crystal & case & functional & remark & isotropic ¹³C hyperfine coupling constant [MHz] & b(¹³C) (where A∥ = a + 2b) [MHz] \\
\hline
4H-SiC & carbon-site fluorine, 4H polytype, charge +2, spin 1/2, on the quasi-cubic site of C, about Cs symmetry, nucleus: C with 4 Si at 1.87 to 1.89 Å, 4.55 Å from the atom with the most spin, mean of 2 alike & r2SCAN on HSE06 geometries & this charge is never the stable one; in a test radical the isotropic part was over 25% off the all-electron value & 17.6 & 0.56 \\